Q: What does r2SCAN shifted to the HSE06 gap give for Ca7 N6 Zr1 (space group Ibam, no. 72)?
A: The calculated onset above band gap is 0.45 eV, the onset of direct absorption at 10 per μm is 3.31 eV, the direct absorption at 589 nm is 0.00 per μm and the efficiency of an ideal solar cell 0.5 μm thick by direct absorption is 10.1 %.

Task: estimate the r2SCAN meta-GGA result for Ag3 Ba1 Cd2 (space group P6/mmm, no. 191).
Answer: volume 24 Å³ per atom

Task: estimate the r2SCAN meta-GGA result for Al1 Nb5 P2 (space group I4/mcm, no. 140).
Answer: nearest neighbours (Nb–P) 2.54 Å and nearest neighbours (Nb–Al) 2.79 Å

Task: estimate the r2SCAN meta-GGA result for Al4 Au1 Ni1 Pd2 (space group R-3m, no. 166).
Answer: reflectance (450 nm) 51 %, reflectance (550 nm) 47 %, reflectance (633 nm) 38 % and reflectance (650 nm) 38 %

Task: estimate the r2SCAN meta-GGA result for Au1 In1 La1 Zn2 (space group I-4m2, no. 119).
Answer: quadrupole coupling size (Zn) 1.98 MHz, highest NQR line (Zn) 0.576 MHz, field gradient Vzz (In) -10.3 ×10²¹ V/m², field gradient's asymmetry (In) 0.00, quadrupole coupling size (In) 193 MHz and highest NQR line (In) 32.2 MHz

Q: What does r2SCAN meta-GGA give for C4 Nb3 Ta1 (space group Cmmm, no. 65)?
A: The wavelength (dip in reflectance) is 440 nm and the reflectance (dip in reflectance) is 32 %.

Task: estimate the r2SCAN+U result for chromium vanadate (space group P21, no. 4).
Answer: quadrupole coupling size (V) 6.34 MHz and highest NQR line (V) 1.29 MHz

Q: What does r2SCAN meta-GGA give for Ca1 La2 Y2 (space group R-3m, no. 166)?
A: The absorption of a small sphere in water (400 to 700 nm) is 20 μm²/μm³ and the absorption of a small sphere in water (700 to 1350 nm) is 5.1 μm²/μm³.

Task: estimate the r2SCAN+rVV10 result for C12H12N2S2 (space group P21/c, no. 14).
Answer: electron mass (along b) 1.9 m_e, electron mass (along a) 2.3 m_e and electron mass (normal to the ab plane) 45 m_e

Task: estimate the r2SCAN meta-GGA result for V6IrAl (space group Pm-3).
Answer: formation energy -0.4 eV per atom

Task: estimate the r2SCAN meta-GGA result for V3As2 (space group P4/m).
Answer: log moment slope with log volume 2.71 and hydrostatic bulk modulus 105 GPa

Q: What does r2SCAN meta-GGA give for Al1 In1 Nb2 Pt2 (space group Pm, no. 6)?
A: The energy above hull is 21 meV/atom, the cohesive energy is 5.71 eV/atom, the density is 10.29 g/cm³ and the formation energy with spin-orbit coupling is -0.682 eV/atom.

Task: estimate the r2SCAN+rVV10 result for NH4InI3 (space group Pmm2).
Answer: plasma frequency 2.93 eV, rms Fermi velocity 8.43 ×10⁵ m/s, resistivity times mean free path 50.4 ×10⁻¹⁶ Ω m², lowest plasma frequency 2.41 eV, highest plasma frequency 3.19 eV and resistivity times mean free path along best axis 42.6 ×10⁻¹⁶ Ω m²

Task: estimate the HSE06 hybrid DFT result for Ba1 Ca2 O8 P2 (space group R-3, no. 148).
Answer: calculated band gap 7.5 eV

Q: What does r2SCAN meta-GGA give for H5 Mg2 Ni2 (space group P4/mmm, no. 123)?
A: The formation energy is -0.2 eV per atom.

Q: What does r2SCAN meta-GGA give for ErRh2B2C (space group I4/mmm)?
A: The mean interband ε2 from 800 to 2500 nm is 23.